DFT results

DFT (r2SCAN) run on Cd5In2S8 (I-4m2) finished: orientationally averaged effective hole mass (harmonic average) = 0.537 m_e, frequency of the highest optical mode at Γ in the computed cell = 320.3 cm⁻¹